First-principles data

Compound & Space group & System & Theory & Result \\
\hline
zinc-blende gallium nitride & F-43m & -1.2% (110) biaxial strain & r²SCAN & energy difference ΔE with respect to the unstrained lattice 4.419 meV atom⁻¹; ⟨σ$_∥$⟩ (tension positive) -5.244 GPa \\
Zr2Ta2CN & P2/m & - & HSEsol & volume per atom 15 Å³/atom \\
Tl$_3$FBr$_2$ & Immm & - & DFT-LDA & orientationally averaged effective hole mass (harmonic average) 0.428 m₀ \\
SrCu2GeS2Se2 & C2 & - & r²SCAN & ρ 4.674 g/cm^3; average distance from each atom to its closest neighbor 2.372 Å; lattice constant a 10.53 Å; unit-cell edge length b 6.299 Å; length of lattice vector c 7.381 Å; β (conventional cell) 132.3 deg \\